Simulation summary

Q: What does B2GP-PLYP-D3(BJ)//ωB97X-D3(BJ) give for the gas-phase ion-pair formation e⁻ + Al(NMe2)2 → Al(NMe2)⁺ + NMe2⁻ + e⁻ (remark: not checked against measurements)?
A: The thermodynamic threshold energy at 0 K is 9.34 eV.

Q: What does B2GP-PLYP-D3(BJ)//ωB97X-D3(BJ) give for the gas-phase dissociative electron attachment e⁻ + SnMe3Et → SnMe3 + C2H5⁻ (remark: not checked against measurements)?
A: The thermodynamic threshold energy at 0 K is 3.10 eV.

Q: What does ωB97M-V//ωB97X-D3(BJ) give for the gas-phase dissociative electron attachment e⁻ + MoHCl3 → MoHCl2⁻ + Cl (remark: not checked against measurements)?
A: The thermodynamic threshold energy at 0 K is 1.36 eV.

Q: What does PBE0-D3(BJ)//ωB97X-D3(BJ) give for the gas-phase dissociative ionization e⁻ + SeH(NH2) → SeH⁺ + NH2 + 2 e⁻ (remark: not checked against measurements)?
A: The thermodynamic threshold energy at 0 K is 12.11 eV.

Task: estimate the CCSD(T)//ωB97X-D3(BJ) result for the gas-phase dissociative ionization e⁻ + NbMe → Nb + CH3⁺ + 2 e⁻ (remark: not checked against measurements).
Answer: thermodynamic threshold energy at 0 K 12.34 eV

Task: estimate the PBE0-D3(BJ)//ωB97X-D3(BJ) result for the gas-phase dissociative ionization e⁻ + AlH3(NEtMe2) → AlH3⁺ + NEtMe2 + 2 e⁻ (remark: not checked against measurements).
Answer: thermodynamic threshold energy at 0 K 11.57 eV

Q: What does B2GP-PLYP-D3(BJ)//ωB97X-D3(BJ) give for dissociative electron attachment to gas-phase AsOBr2 yielding Br⁻ and AsOBr (remark: not checked against measurements)?
A: The thermodynamic threshold energy at 0 K is -2.58 eV.

Q: What does ωB97M-V//ωB97X-D3(BJ) give for the Cl-loss channel forming TaClBr2⁻ in DEA to gaseous TaCl2Br2 (remark: not checked against measurements)?
A: The thermodynamic threshold energy at 0 K is 2.84 eV.

Task: estimate the r2SCAN-D4//ωB97X-D3(BJ) result for the gas-phase dissociative ionization e⁻ + SnMe3(iPr) → SnMe2(iPr)⁺ + CH3 + 2 e⁻ (remark: not checked against measurements).
Answer: thermodynamic threshold energy at 0 K 8.96 eV

Q: What does PBE0-D3(BJ)//ωB97X-D3(BJ) give for the reaction CoCl(NH2)(g) + e⁻ → Co(NH2)⁺(g) + Cl⁻(g) + e⁻ (remark: not checked against measurements)?
A: The thermodynamic threshold energy at 0 K is 8.21 eV.

Q: What does ωB97M-V//ωB97X-D3(BJ) give for the reaction ScCl2(g) + e⁻ → ScCl⁺(g) + Cl⁻(g) + e⁻ (remark: not checked against measurements)?
A: The thermodynamic threshold energy at 0 K is 7.85 eV.

Task: estimate the r2SCAN-D4//ωB97X-D3(BJ) result for the gas-phase dissociative electron attachment e⁻ + BCl3(NHMe2) → BCl2(NHMe2)⁻ (as loosely held pieces) + Cl (remark: not checked against measurements).
Answer: thermodynamic threshold energy at 0 K 4.71 eV

Q: What does PBE0-D3(BJ)//ωB97X-D3(BJ) give for the H-loss channel forming VH⁻ in DEA to gaseous VH2 (remark: not checked against measurements)?
A: The thermodynamic threshold energy at 0 K is 1.87 eV.

Task: estimate the ωB97M-V//ωB97X-D3(BJ) result for the F-loss channel forming SeOF⁻ in DEA to gaseous SeOF2 (remark: not checked against measurements).
Answer: thermodynamic threshold energy at 0 K 1.93 eV

Q: What does PBE0-D3(BJ)//ωB97X-D3(BJ) give for the gas-phase dissociative electron attachment e⁻ + BH(NMe2) → BH⁻ + NMe2 (remark: not checked against measurements)?
A: The thermodynamic threshold energy at 0 K is 4.51 eV.

Task: estimate the ωB97M-V//ωB97X-D3(BJ) result for the gas-phase dissociative ionization e⁻ + AlMe3(AsH3) → AlMe2(AsH3) + CH3⁺ + 2 e⁻ (remark: not checked against measurements).
Answer: thermodynamic threshold energy at 0 K 13.43 eV